Crystal, Space group, Theory, Modulus of elasticity in shear [GPa], Young's modulus E [GPa]
tetragonal PrFeB4, I4/mmm, r2SCAN, 145, 341